DFT results

Within AM05, a (100)-oriented surface of Y₂Pt₂Bi (space group P4/mbm) (thickness t = 7.9 Å) is found to have a work function of 3.0 eV. Within PBEsol, Pt substituting for Ni in γ′-Ni3Al (space group Pm-3m) (1 in 24) is found to have a density of states within about 0.4 eV of the Fermi level of 0.948 states/eV per atom, a spin polarisation near the Fermi level of -23.91 %, a net spin moment of the cell of 5.468 μB and a largest spin moment on one atom of 0.290 μB. A tin-on-arsenic substitution (Sn(As)) (site 1 of 7) in InAl₇As₇Sb (space group Cm) (1 of 21 replaced) was studied in PBEsol, where its theoretical widest gap near the Fermi level equals 0.930 eV and its theoretical gap between filled and empty levels equals 0.000 eV. A neutral missing sulfur atom (v(S)) (site 2 of 5) in HfTi₄S₁₀ (space group P3̄m1) (relative to the pure elements, supercell of 60 atoms) was studied in r2SCAN+rVV10, where its defect formation energy equals 3.1 eV. Within HSE06, the (001) surface of WRu12 (space group Im-3) (7.1 Å film) is found to have a theoretical band gap of 0.0 eV. Within PET-OMat-S (machine-learned potential), W2Mo2Co (space group Cm) is found to have an energy of formation of 0.2 eV per atom. Zr₂Ti₂C₃ (space group C2/m) was studied in PBEsol, where its density of states within about 0.2 eV of the Fermi level equals 0.436 states/eV per atom. Neutral antisite arsenic on the phosphorus sublattice (As(P)) (site 3 of 4) in In₅AlP₄As₂ (space group Pm) (relative to the pure elements, supercell of 24 atoms) was studied in SCAN (remark: doubtful: it includes the strain energy of another functional's geometry), where its defect formation energy equals 0.1 eV. Within r2SCAN, a zinc-on-gallium substitution (Zn(Ga)) in Hf₂GaC (space group P6₃/mmc) (1 of 8 replaced) is found to have a lattice constant a of 3.278 Å, a lattice constant c of 13.94 Å, a mean distance from the doped site to its 12 nearest neighbours of 3.103 Å and a change in volume per atom of 0.128 %. Neutral antisite tin on the sulfur sublattice (Sn(S)) (site 1 of 2) in Sn₂SSe₃ (space group P3m1) (36 atoms/cell) was studied in r2SCAN+D3(BJ), where its theoretical widest gap near the Fermi level equals 0.298 eV and its theoretical gap between filled and empty levels equals 0.000 eV. Within r2SCAN, In₂Ga₃P₂Sb₃ (space group Cm) is found to have a lattice constant a of 14.12 Å, a lattice constant b of 4.262 Å and a lattice constant c of 10.37 Å. A zirconium-on-scandium substitution (Zr(Sc)) in Sc₃RhGa₃Si₂ (space group P31m) (1 of 9 replaced) was studied in SOGGA, where its density of states within about 0.4 eV of the Fermi level equals 0.365 states/eV per atom. TiVWFeCo₈ (space group Cm) was studied in PBEsol, where its density equals 10.33 g/cm³, its mean distance to the nearest neighbour equals 2.426 Å, its lattice constant a equals 8.658 Å, its lattice constant b equals 4.973 Å, its lattice constant c equals 6.699 Å and its β of the conventional cell equals 115.5 °. Tl₂HgSe₂ (space group Pbam) was studied in HSE06, where its volume equals 34 Å³ per atom. A chlorine-on-tellurium substitution (Cl(Te)) (site 1 of 2) in Sb₄Te₂Se (space group C2/m) (1 of 12 replaced) was studied in HSE06+D3(BJ), where its theoretical gap between filled and empty levels equals 0.000 eV. Within PBEsol+SOC, Ru substituting for Si in SiN2 (space group Pa-3) (1 in 16) (remark: doubtful: the moment doesn't fit the electron count, so bands are partly filled on this k-mesh) is found to have a net spin moment of the cell of 1.764 μB, a largest spin moment on one atom of 1.189 μB and a largest orbital moment on one atom, in size of 0.393 μB. WHfTiS₆ (space group P312) was studied in LDA (remark: doubtful), where its energy of mixing from WTi2S6 and WHf2S6 in the P-31m structure equals 1.595 meV/atom. A slab cut parallel to the (110) plane of Nb₂WMo (t ≈ 9 Å, outermost Mo atoms replaced with Ta) was studied in LDA, where its density of states within about 0.2 eV of the Fermi level equals 0.895 states/eV per atom. Within LDA, CoNiSi (space group Pnma) is found to have a density of states within about 0.4 eV of the Fermi level of 0.785 states/eV per atom. Within PET-OMat-S (machine-learned potential), a neutral N interstitial in HfTi3C2 (space group P63/mmc) (48-atom cell, from the pure elements) is found to have a defect formation energy of -3.6 eV. A (001)-oriented surface of LiYS₂ (space group I4₁/amd) (thickness t = 11.0 Å) was studied in PBEsol, where its surface energy equals 0.5 J/m². Within r2SCAN, Zr₆VSb₂ (space group P6̄2m) is found to have an energy of formation of -0.5 eV per atom. A mercury-on-indium substitution (Hg(In)) in Ni₂AuIn₂ (space group P4/mbm) (1 of 12 replaced) was studied in r2SCAN, where its substitution energy equals 0.8 eV. A neutral V vacancy (next to 6 S) in W2V2S5Se3 (space group P3m1) (36-atom cell) was studied in HSE06+D3(BJ), where its density of states within about 0.4 eV of the Fermi level equals 0.090 states/eV per atom and its largest spin moment on one atom equals 1.112 μB. Within HSE06, a neutral sodium self-interstitial (Naᵢ) in Na₂YAgI₆ (space group R3) (30 atoms/cell) (remark: doubtful) is found to have a net spin moment of the cell of 1 μB. Within r2SCAN+D3(BJ)-ATM, a hydrogen-on-oxygen substitution (H(O)) (next to 1 Hf and 2 Zr) in HfZr₂TiO₈ (space group C2/m) (1 of 24 replaced) is found to have a net spin moment of the cell of 1 μB and a largest spin moment on one atom of 0.697 μB. A neutral missing zinc atom (v(Zn)) (site 2 of 4) in SrCa₃Zn₈ (space group Cm) (relative to the pure elements, supercell of 36 atoms) was studied in HSE06 (remark: doubtful: it includes the strain energy of another functional's geometry), where its defect formation energy equals 1.1 eV. A (110)-oriented surface of NiAu₂Sn₄ (space group C2/m) (thickness t = 7.7 Å) was studied in r2SCAN, where its theoretical band gap equals 0.0 eV. A hafnium-on-calcium substitution (Hf(Ca)) in Ca₂RhPt₃Si₄ (space group C222) (1 of 6 replaced) was studied in HSEsol, where its density of states within about 0.4 eV of the Fermi level equals 0.279 states/eV per atom. The (100) surface of AgCuAl2Se4 (space group I-42m) (8.4 Å film) was studied in r2SCAN, where its surface energy equals 1.0 J/m². PuH₃ (space group P6₃/mmc) was studied in BLYP (remark: not the ground state), where its density of states within about 0.4 eV of the Fermi level equals 1.036 states/eV per atom, its spin polarisation near the Fermi level equals 95.44 % and its largest spin moment on one atom equals 4.872 μB. Within PBEsol, ScHf₂N₃ (space group P3̄m1) is found to have a bulk modulus of 257 GPa.